DFT results

## ruthenium (Ru) (P6₃/mmc), vacancy-mediated jump of one Ti solute atom into an adjacent vacant Ru site, d = 2.7 Å, Δ(x, y, z) = (1, 1, 0) in fractional coordinates
PBEsol + a wind-force scattering model results
remark: the same calculation in r2SCAN missed its lab check; its sign is often wrong in transition metals
wind effective charge–resistivity product K for current along the hop direction (negative if the atom is pushed with the electrons): 72 μΩ·cm